First-principles data

Formula  Symmetry  Theory  Result
Pt3In2As  Cmcm  DFT-r2SCAN  nearest neighbours (Pt–As) 2.54 Å; nearest neighbours (Pt–In) 2.76 Å
Pd(PO4)(OH)  P-1  DFT-r2SCAN  nearest neighbours (H–O) 0.99 Å; nearest neighbours (P–O) 1.53 Å; nearest neighbours (Pd–O) 1.98 Å
Sr2BiScO6  P21/c  DFT-r2SCAN  nearest neighbours (Bi–O) 2.10 Å; nearest neighbours (Sc–O) 2.10 Å; nearest neighbours (Sr–O) 2.52 Å
CaPdSi2  Immm  DFT-r2SCAN  nearest neighbours (Si–Si) 2.28 Å; nearest neighbours (Pd–Si) 2.43 Å; nearest neighbours (Ca–Si) 2.96 Å
AgHgGaBr4  I-4  r²SCAN+rVV10  nearest neighbours (Ga–Br) 2.35 Å; nearest neighbours (Ag–Br) 2.83 Å; nearest neighbours (Ag–Hg) 2.83 Å
KTl2UCl6  C2/m  r²SCAN+U  nearest neighbours (U–Cl) 2.76 Å; nearest neighbours (K–Cl) 3.06 Å; nearest neighbours (Tl–Cl) 3.20 Å
PbZn4SiTeO10  Pnma  DFT-r2SCAN  nearest neighbours (Si–O) 1.62 Å; nearest neighbours (Zn–O) 1.89 Å; nearest neighbours (Te–O) 1.92 Å; nearest neighbours (Pb–O) 2.30 Å
Li3AmP2  P-3m1  DFT-r2SCAN  nearest neighbours (Li–P) 2.50 Å; nearest neighbours (Li–Li) 2.59 Å; nearest neighbours (Am–P) 2.94 Å
Na3NdAc2Te6  C2/m  r²SCAN+rVV10  nearest neighbours (Nd–Te) 3.20 Å; nearest neighbours (Na–Te) 3.24 Å; nearest neighbours (Ac–Te) 3.29 Å
La7BiBr12  R-3m  r²SCAN+rVV10  nearest neighbours (La–Br) 3.05 Å; nearest neighbours (La–Bi) 3.50 Å
Ag3SiSe4  Pmn21  r²SCAN+rVV10  nearest neighbours (Si–Se) 2.27 Å; nearest neighbours (Ag–Se) 2.55 Å
SrMgPd2  R-3m  DFT-r2SCAN  nearest neighbours (Mg–Pd) 2.67 Å; nearest neighbours (Sr–Pd) 3.11 Å
C19H7BF10O  P-1  r²SCAN+rVV10  nearest neighbours (C–H) 1.08 Å; nearest neighbours (C–F) 1.33 Å; nearest neighbours (B–O) 1.34 Å; nearest neighbours (C–C) 1.38 Å
Y2Pd3PtSi4  P-4m2  DFT-r2SCAN  nearest neighbours (Pd–Si) 2.40 Å; nearest neighbours (Pt–Si) 2.46 Å; nearest neighbours (Y–Si) 3.16 Å
MgMnGa  P21/m  DFT-r2SCAN  nearest neighbours (Mn–Ga) 2.64 Å; nearest neighbours (Mg–Ga) 2.82 Å
CaMg2ZnF8  Cmmm  DFT-r2SCAN  nearest neighbours (Mg–F) 1.97 Å; nearest neighbours (Zn–F) 2.02 Å; nearest neighbours (Ca–F) 2.21 Å
CaRhPdSn2  P4/nmm  DFT-r2SCAN  nearest neighbours (Rh–Sn) 2.60 Å; nearest neighbours (Pd–Sn) 2.63 Å; nearest neighbours (Ca–Sn) 3.37 Å
Sr2MgAg3In4  P-4m2  DFT-r2SCAN  nearest neighbours (Ag–In) 2.74 Å; nearest neighbours (Mg–In) 2.87 Å; nearest neighbours (Sr–Ag) 3.50 Å
ScPtSn  P-62c  DFT-r2SCAN  nearest neighbours (Pt–Sn) 2.73 Å; nearest neighbours (Sc–Pt) 2.85 Å
SrLa2MgIr  P4/mmm  DFT-r2SCAN  nearest neighbours (Mg–Ir) 2.71 Å; nearest neighbours (La–Ir) 2.80 Å; nearest neighbours (Sr–La) 3.90 Å
Rb2SiSe4  C2/m  r²SCAN+rVV10  nearest neighbours (Si–Se) 2.20 Å; nearest neighbours (Rb–Se) 3.42 Å
LiMgCrF6  P-31c  r²SCAN+U  nearest neighbours (Cr–F) 1.91 Å; nearest neighbours (Li–F) 1.99 Å; nearest neighbours (Mg–F) 2.01 Å
LiPbCrCl6  P-31c  r²SCAN+U  nearest neighbours (Cr–Cl) 2.37 Å; nearest neighbours (Li–Cl) 2.53 Å; nearest neighbours (Pb–Cl) 2.90 Å
Hf2CoIr  Fm-3m  DFT-r2SCAN  nearest neighbours (Hf–Co) 2.79 Å; nearest neighbours (Hf–Ir) 2.79 Å